Calculated properties

A gain peak (mostly the symmetric C-H stretch of CH3 bonded to Si) in the infrared difference spectrum (after less before, reacting groups only, field normal to the surface, 20 cm-1 line width) of the step N-H* + SiMe3(NMe2) → N-SiMe3* + HNMe2 on (NH2 + H)/Si(100)-(2×1) with one pair on every dimer and all pairs oriented alike along the row (1.2 nm² supercell) was studied in r2SCAN+rVV10 (remark: the product may have lower forms), where its harmonic wavenumber equals 3014 cm-1.

Within r2SCAN+rVV10, the band of the bend of OH bonded to Si (mixed with the Si-O stretch of OH bonded to Si; 3 modes per cell) at the reacting site after the step O-HfCl3* + O → O-HfOCl2* + Cl (earlier: HfCl4 binds at O-H and loses Cl as HCl) on α-cristobalite SiO2(101) with 4.9 single silanols per nm² (1.6 nm² cell) (remark: such values missed their lab check in r2SCAN+rVV10; the product may have lower forms) is found to have a harmonic wavenumber (intensity-weighted mean) of 911 cm-1.

Within DFT-PBEsol, the band of the bend of CH bonded to two C and Ru (mixed with the C-C stretch of CH bonded to two C and Ru; the 3rd highest in wavenumber of 6 such; 2 modes per cell) at the reacting site after the step O-H* + RuCp2 → O-Ru(C5H5)* + CpH on hydroxylated monoclinic HfO2(-111), with 2.3 terminal OH and 2.3 bridging OH per nm² (1.3 nm² cell) (remark: such values missed their lab check in r2SCAN+rVV10; the product may have lower forms) is found to have a harmonic wavenumber (intensity-weighted mean) of 1038 cm-1.

Within HSE06 at r2SCAN's lattice, Ge on In's site next to Si on In's site in bixbyite In2O3 in Ia-3 (charge +2, C1 symmetry, local vibrational mode: the 2nd highest of 5 found about its light atoms, mainly a stretch of O-Si) (remark: its lab check passed, but had no case like this) is found to have a harmonic wavenumber of 779 cm-1.

Within r2SCAN+rVV10, a gain peak (mostly the umbrella of CH3 bonded to three Ru) in the infrared difference spectrum (after less before, reacting groups only, field normal to the surface, 20 cm-1 line width) of the step AlMe2* → AlMe* + Me* (earlier: AlMe3 monomer dissociates at its bond to Me) on bare Ru(0001) (1.0 nm² cell) (remark: such values missed their lab check in r2SCAN+rVV10; one Me had left the Al atom beforehand, which the equation doesn't show; other bonds also changed, which the equation doesn't show; the product may have lower forms) is found to have a harmonic wavenumber of 1172 cm-1.

Within HSE06 at r2SCAN's lattice, Si on the Y site next to Si on the Y site (Si_Y–Si_Y) in C-type yttria (charge +2, C1 symmetry, local vibrational mode: the 3rd highest of 8) (remark: its lab check passed, but had no case like this) is found to have a harmonic wavenumber of 796 cm-1.

The band of the torsion of OH bonded to Ga (the highest in wavenumber of 3 such; one mode per cell) at the reacting site after the step O-H* + MoO2Cl2 → O-MoO2Cl* + HCl on GaAs(110) with 1 ML OH atop surface Ga and 1 ML H atop surface As (one per site) (1.4 nm² supercell) was studied in rev-vdW-DF2 (remark: the product may have lower forms), where its harmonic wavenumber equals 493 cm-1.

The band of the symmetric Ge-F stretch of F bonded to two Ge (6 modes per cell) on fluorinated rutile GeO2(110), with 5.6 terminal F and 5.6 bridging F per nm² (1.1 nm² cell) was studied in rev-vdW-DF2 (remark: such values missed their lab check in r2SCAN+rVV10), where its harmonic wavenumber (intensity-weighted mean) equals 515 cm-1.

Within rev-vdW-DF2, the band of the bend of NH bonded to two Si (one mode per cell) at the reacting site after the step N-H* + SiMe3(NMe2) → N-SiMe3* + HNMe2 on β-Si3N4(10-10) with 4.5 NH2 and 4.5 NH per nm² (1.3 nm² cell) (remark: such values missed their lab check in r2SCAN+rVV10; the product may have lower forms) is found to have a harmonic wavenumber of 1257 cm-1.

The band of the bend of OH bonded to three La (the highest in wavenumber of 3 such; one mode per cell) at the reacting site after the step O-H* + HfCl4 → O-HfCl3* + HCl on hydroxylated (0001) face of La2O3 in the hexagonal phase with an areal density of 10.0 OH per nm² (1.2 nm² supercell) was studied in rev-vdW-DF2 (remark: such values missed their lab check in r2SCAN+rVV10; one of several forms of this termination; the product may have lower forms), where its harmonic wavenumber equals 695 cm-1.

Within rev-vdW-DF2, the band of the up-and-down vibration of H bonded to three Mo (mixed with the in-plane vibration of H bonded to three Mo; one mode per cell) at the reacting site before the step NMe2* + H* → HNMe2 (earlier: HNMe2 dissociates at a bond to H) on bare Mo(110) (1.1 nm² cell) (remark: such values missed their lab check in r2SCAN+rVV10) is found to have a harmonic wavenumber of 1184 cm-1.

Within DFT-r2SCAN, B on the Si site next to O at an interstitial site (B_Si–O_i) in 4H-silicon carbide (4H polytype, charge 0, C1 but nearly Cs symmetry, local vibrational mode: the 3rd highest of 3) (remark: may lie within the host's longitudinal optical band) is found to have a harmonic wavenumber of 992 cm-1, a harmonic wavenumber (¹⁰B in place of ¹¹B at the defect's B) of 999 cm-1, a harmonic wavenumber (¹⁸O in place of ¹⁶O at the defect's O) of 982 cm-1 and a harmonic wavenumber (¹³C in place of ¹²C at a C 1.45 Å from the defect's O) of 979 cm-1.

O on the F site next to a native F interstitial (O_F–F_i) in calcium fluoride (CaF2) in Fm-3m (charge 0, C3v symmetry, local vibrational mode: the only one found about its light atoms, mainly a stretch of F-O) was studied in DFT-r2SCAN (remark: the ground state's spin is unsure; the defect has a further local mode, which wasn't calculated), where its harmonic wavenumber equals 889 cm-1 and its harmonic wavenumber (¹⁸O in place of ¹⁶O at the defect's O) equals 862 cm-1.

Within RPBE at r2SCAN's lattice, B on Al's site next to Ge on Al's site in wurtzite AlN in P63mc (charge -1, Cs symmetry, local vibrational mode: the only one, mainly a stretch of N-B) is found to have a harmonic wavenumber of 1305 cm-1.

The band of the rock of CH3 bonded to Al and Rh (the lower in wavenumber of 2 such; one mode per cell) at the reacting site after the step AlMe3 → AlMe2* + Me* on pristine Rh(111) slab (1.0 nm² supercell) was studied in r2SCAN+rVV10 (remark: such values missed their lab check in r2SCAN+rVV10; the product may have lower forms), where its harmonic wavenumber equals 595 cm-1 and its harmonic wavenumber with D in place of H equals 443 cm-1.

N on the P site next to a P-on-In antisite defect (N_P–P_In) in zinc-blende indium(III) phosphide in F-43m (charge 0, C3v symmetry, local vibrational mode: the 5th highest of 7 found about its light atoms, mostly of atoms other than the defect's N and P, in a phonon gap) was studied in DFT-r2SCAN (remark: its lab check passed, but had no case like this; further local modes may be missing), where its harmonic wavenumber equals 265 cm-1.